First-principles data

Compound, System, Method, Remark, ⁷¹Ga QCC (C_Q) [MHz]
"a-InGaZnO₄ (low density, 4.75 g/cc)", "Ga atom (bonded to 4 O; 3.66 Å from the defect) at an O vacancy holding one H (charge +1; as H on metal; the missing O was bonded to 1 In, 1 Ga and 2 Zn; nearest metals Zn at 1.7 Å, Zn at 1.9 Å, Ga at 2.2 Å, In at 2.5 Å and Zn at 3.1 Å)", HSE06 on r2SCAN geometries, "such values missed their lab check; a learned potential made the glass; the sign means little, as η is near 1", -29.4